{"compound": "HLuNi2Si", "space_group": "Cmcm", "method": "DFT (r2SCAN)", "density of states at the Fermi energy [per eV per atom]": 0.28}
{"compound": "DyNpPo4", "space_group": "Imm2", "method": "r2SCAN+rVV10", "density of states at the Fermi energy [per eV per atom]": 0.40}
{"compound": "Zr3RhPt2ZnAl2", "space_group": "Amm2", "method": "DFT (r2SCAN)", "density of states at the Fermi energy [per eV per atom]": 0.59}
{"compound": "Ba5Ga5Sb", "space_group": "P-6m2", "method": "DFT (r2SCAN)", "density of states at the Fermi energy [per eV per atom]": 0.23}
{"compound": "Au2Ge4La3Zn2", "space_group": "Immm", "method": "DFT (r2SCAN)", "density of states at the Fermi energy [per eV per atom]": 0.41}
{"compound": "Al3CuNb12", "space_group": "Pmmm", "method": "DFT (r2SCAN)", "density of states at the Fermi energy [per eV per atom]": 1.17}
{"compound": "I7MnTl4", "space_group": "P2_1/m", "method": "r2SCAN+U+rVV10", "density of states at the Fermi energy [per eV per atom]": 0.26}
{"compound": "ordered VTe1.5Se0.5", "space_group": "Pm", "method": "r2SCAN+rVV10", "density of states at the Fermi energy [per eV per atom]": 0.44}
{"compound": "HfP2", "space_group": "I4/mcm", "method": "DFT (r2SCAN)", "density of states at the Fermi energy [per eV per atom]": 0.13}
{"compound": "B2 HfOs", "method": "DFT (r2SCAN)", "density of states at the Fermi energy [per eV per atom]": 0.13}
{"compound": "Al4PdRhSr2", "space_group": "Amm2", "method": "DFT (r2SCAN)", "density of states at the Fermi energy [per eV per atom]": 0.44}
{"compound": "CrW5", "space_group": "Cmmm", "method": "DFT (r2SCAN)", "density of states at the Fermi energy [per eV per atom]": 0.45}
{"compound": "Ag4Ga2Al3", "space_group": "P3m1", "method": "DFT (r2SCAN)", "density of states at the Fermi energy [per eV per atom]": 0.31}
{"compound": "NbPt3Rh", "space_group": "Cmcm", "method": "DFT (r2SCAN)", "density of states at the Fermi energy [per eV per atom]": 0.82}
{"compound": "ordered Hf0.5Ti0.5Pt", "space_group": "Amm2", "method": "DFT (r2SCAN)", "density of states at the Fermi energy [per eV per atom]": 0.41}
{"compound": "La4Rh2Au", "space_group": "I-42d", "method": "DFT (r2SCAN)", "density of states at the Fermi energy [per eV per atom]": 0.95}
{"compound": "As2BaNi6", "space_group": "P4/mmm", "method": "DFT (r2SCAN)", "density of states at the Fermi energy [per eV per atom]": 0.81}
{"compound": "BiGa2La8", "space_group": "C2/m", "method": "DFT (r2SCAN)", "density of states at the Fermi energy [per eV per atom]": 0.97}
{"compound": "LaTiSb3", "space_group": "Pbcm", "method": "r2SCAN+rVV10", "density of states at the Fermi energy [per eV per atom]": 0.42}
{"compound": "CuFeZn4", "space_group": "C2/m", "method": "DFT (r2SCAN)", "density of states at the Fermi energy [per eV per atom]": 0.33}
{"compound": "CoMnPt6", "space_group": "C2/m", "method": "DFT (r2SCAN)", "density of states at the Fermi energy [per eV per atom]": 0.88}
{"compound": "Sr3Pd2Au2Sn4", "space_group": "Immm", "method": "DFT (r2SCAN)", "density of states at the Fermi energy [per eV per atom]": 0.49}
{"compound": "Mg2Pd8Bi", "space_group": "C2/m", "method": "DFT (r2SCAN)", "density of states at the Fermi energy [per eV per atom]": 0.35}
{"compound": "As6MgSc5", "space_group": "C2/m", "method": "DFT (r2SCAN)", "density of states at the Fermi energy [per eV per atom]": 0.20}
{"compound": "Au4Ba3Ga2", "space_group": "C2/m", "method": "DFT (r2SCAN)", "density of states at the Fermi energy [per eV per atom]": 0.61}
{"compound": "Pd2PtTe4", "space_group": "C2/m", "method": "DFT (r2SCAN)", "density of states at the Fermi energy [per eV per atom]": 0.47}
{"compound": "AsSc6Se3Si2", "space_group": "C2/m", "method": "DFT (r2SCAN)", "density of states at the Fermi energy [per eV per atom]": 0.20}
{"compound": "Y2Ni5Zn12", "space_group": "R-3m", "method": "DFT (r2SCAN)", "density of states at the Fermi energy [per eV per atom]": 0.51}
{"compound": "Al2Cu9La", "space_group": "I4_1/amd", "method": "DFT (r2SCAN)", "density of states at the Fermi energy [per eV per atom]": 0.50}
{"compound": "B2FeRhRu4Sc2", "space_group": "P4/mbm", "method": "DFT (r2SCAN)", "density of states at the Fermi energy [per eV per atom]": 0.67}
{"compound": "IrPtScZn", "space_group": "Pmmm", "method": "DFT (r2SCAN)", "density of states at the Fermi energy [per eV per atom]": 0.18}
{"compound": "Gd2Fe2I", "space_group": "P63/mmc", "method": "DFT (r2SCAN)", "density of states at the Fermi energy [per eV per atom]": 0.68}